NbMo3S4Se4 (Pmm2, no. 25), neutral Se_Mo (site 1 of 3), 24-atom cell, from the pure elements | HSE06+D3(BJ) (remark: doubtful: it includes the strain energy of another functional's geometry) | formation enthalpy 5.66 eV
Ni3Bi2Se2 (I213), neutral Ni-on-Se antisite, 28-atom cell, from the pure elements | HSE06 hybrid DFT (remark: doubtful: it includes the strain energy of another functional's geometry) | formation enthalpy 3.08 eV
TlHfS2F (P21/m, no. 11), neutral Vac_S (2-fold site), 30-atom cell, from the pure elements | HSE06 hybrid DFT | formation enthalpy 4.05 eV
ordered GaAs0.125Sb0.875 (P2, no. 3), neutral Vac_Sb (site 1 of 3), 32-atom cell, from the pure elements | DFT (PBEsol) (remark: doubtful) | formation enthalpy 2.51 eV
Ga3Al3N5P (Cm, no. 8), neutral Al_Ga (site 1 of 3), 36-atom cell, from the pure elements | r2SCAN+SOC (remark: doubtful: it includes the strain energy of another functional's geometry) | formation enthalpy -1.46 eV
WTi2Si2C5 (R3m, no. 160), neutral Vac_Si (site 1 of 2), 40-atom cell, from the pure elements | DFT (PBEsol) | formation enthalpy 6.44 eV
Sr2Bi3 (Pnna, no. 52), neutral O_i, 40-atom cell, Bi-rich | SCAN+rVV10 (remark: doubtful: it includes the strain energy of another functional's geometry) | formation enthalpy -2.72 eV
YNi4Cu8 (C2/m, no. 12), neutral Ni_Cu (14-fold site), 26-atom cell, from the pure elements | OFR2 (remark: doubtful: it includes the strain energy of another functional's geometry) | formation enthalpy 0.00 eV